First-principles data

r²SCAN+rVV10 predicts that B2H6 on the (101) surface of α-cristobalite SiO2 carrying 4.9 F atoms per nm² (coverage 0.61 per nm², intact) has a shortest nonbonded distance from adsorbate H to surface Si of 3.21 Å and a largest change in B-H bond length on adsorption of 0.004 Å.